1. Sc2PtAl3 (P6_3/mmc): r²SCAN density ρ 5.87 g/cm³, decomposition energy (negative if stable) -13 meV/atom, E_coh 4.98 eV atom⁻¹, DOS(EF) 0.62 per eV per atom